| compound | symmetry | method | result |
|---|---|---|---|
| RbBa2PuO6 | P21/c | r2SCAN shifted to the HSE06 gap | long-wavelength refractive index 2.01; optical dielectric constant 4.04; refractive index n (λ = 589 nm) 2.09; birefringence in the long-wavelength limit 0.031; optical birefringence at 589 nm 0.031; Abbe's number 15 |
| triclinic C$_{14}$H$_{10}$FNOS | P-1 | r2SCAN+rVV10 shifted to the HSE06 gap | long-wavelength refractive index 1.95; optical dielectric constant 3.79; refractive index n (λ = 589 nm) 2.06; birefringence in the long-wavelength limit 0.732; optical birefringence at 589 nm 0.934; absorption threshold for vertical transitions at α = 1 μm⁻¹ 3.36 eV |
| triclinic C$_{12}$H$_{12}$I$_3$N$_2$Sb | P-1 | r2SCAN+rVV10 shifted to the HSE06 gap | long-wavelength refractive index 2.04; optical dielectric constant 4.15; refractive index n (λ = 589 nm) 2.17; birefringence in the long-wavelength limit 0.222; optical birefringence at 589 nm 0.307; Abbe's number 9.1 |
| Ba2PtF6 | Cmce | r2SCAN shifted to the HSE06 gap | long-wavelength refractive index 1.58; optical dielectric constant 2.51; refractive index n (λ = 589 nm) 1.60; birefringence in the long-wavelength limit 0.003; optical birefringence at 589 nm 0.003; Abbe's number 63 |
| SrBi7Ti6O24 | P1 | r2SCAN shifted to the HSE06 gap | long-wavelength refractive index 2.49; optical dielectric constant 6.22; refractive index n (λ = 589 nm) 2.64; birefringence in the long-wavelength limit 0.130; optical birefringence at 589 nm 0.215; absorption threshold for vertical transitions at α = 1 μm⁻¹ 1.29 eV |
| rhombohedral MgIrF$_6$ | R-3 | r2SCAN shifted to the HSE06 gap | long-wavelength refractive index 1.64; optical dielectric constant 2.68; refractive index n (λ = 589 nm) 1.85; birefringence in the long-wavelength limit 0.038; optical birefringence at 589 nm 0.279; absorption threshold for vertical transitions at α = 1 μm⁻¹ 2.19 eV |
| monoclinic Ba$_2$Mg$_2$As$_2$O | C2/m | r2SCAN shifted to the HSE06 gap | long-wavelength refractive index 2.65; optical dielectric constant 7.02; refractive index n (λ = 589 nm) 3.01; birefringence in the long-wavelength limit 0.086; optical birefringence at 589 nm 0.147; absorption threshold for vertical transitions at α = 1 μm⁻¹ 2.33 eV |
| monoclinic Cs$_4$RuO$_4$ | C2/m | r2SCAN+rVV10 shifted to the HSE06 gap | long-wavelength refractive index 2.01; optical dielectric constant 4.06; refractive index n (λ = 589 nm) 2.30; birefringence in the long-wavelength limit 0.239; optical birefringence at 589 nm 0.489; absorption threshold for vertical transitions at α = 1 μm⁻¹ 2.10 eV |
| tetragonal SrPdF$_4$ | I4/mcm | r2SCAN shifted to the HSE06 gap | long-wavelength refractive index 1.60; optical dielectric constant 2.55; refractive index n (λ = 589 nm) 1.61; birefringence in the long-wavelength limit 0.044; optical birefringence at 589 nm 0.048; Abbe's number 49 |
| triclinic MgCoGe$_2$O$_6$ | P-1 | r2SCAN+U shifted to the HSE06 gap | long-wavelength refractive index 1.84; optical dielectric constant 3.40; refractive index n (λ = 589 nm) 1.88; birefringence in the long-wavelength limit 0.029; optical birefringence at 589 nm 0.030; Abbe's number 36 |
| monoclinic C$_5$H$_{11}$GdO$_8$ | P2$_1$/m | r2SCAN+rVV10 shifted to the HSE06 gap | long-wavelength refractive index 1.57; optical dielectric constant 2.48; refractive index n (λ = 589 nm) 1.59; birefringence in the long-wavelength limit 0.153; optical birefringence at 589 nm 0.161; Abbe's number 65 |
| RbSO3F | Pnma, No. 62 | r2SCAN shifted to the HSE06 gap | long-wavelength refractive index 1.49; optical dielectric constant 2.23; refractive index n (λ = 589 nm) 1.50; birefringence in the long-wavelength limit 0.020; optical birefringence at 589 nm 0.021; Abbe's number 88 |
| monoclinic Na$_3$Nd$_2$PmTe$_6$ | C2/m | r2SCAN+rVV10 shifted to the HSE06 gap | long-wavelength refractive index 2.65; optical dielectric constant 7.03; refractive index n (λ = 589 nm) 3.05; birefringence in the long-wavelength limit 0.173; optical birefringence at 589 nm 0.326; absorption threshold for vertical transitions at α = 1 μm⁻¹ 2.67 eV |
| FrCmPo2 | R-3m | r2SCAN+rVV10 shifted to the HSE06 gap | long-wavelength refractive index 2.71; optical dielectric constant 7.37; refractive index n (λ = 589 nm) 3.33; birefringence in the long-wavelength limit 0.162; optical birefringence at 589 nm 0.404; absorption threshold for vertical transitions at α = 1 μm⁻¹ 1.88 eV |
| orthorhombic PtHBr | Ama2 | r2SCAN+rVV10 shifted to the HSE06 gap | long-wavelength refractive index 2.71; optical dielectric constant 7.37; refractive index n (λ = 589 nm) 3.03; birefringence in the long-wavelength limit 0.856; optical birefringence at 589 nm 1.178; Abbe's number 5.2 |
| rhombohedral Cs$_4$KCuSb$_2$ | R-3m | r2SCAN+rVV10 shifted to the HSE06 gap | long-wavelength refractive index 2.58; optical dielectric constant 6.68; refractive index n (λ = 589 nm) 3.94; birefringence in the long-wavelength limit 0.275; optical birefringence at 589 nm 1.837; absorption threshold for vertical transitions at α = 1 μm⁻¹ 1.85 eV |